DFT results

According to rVV10, alpha-BeCl2 (Ibam) (+2% biaxial strain in the (100) plane) has an electron effective mass of 0.42 m_e.
At the PBEsol level, ZrCe3O8 (P4/mmm, tetragonal) shows a K_0 of 206 GPa.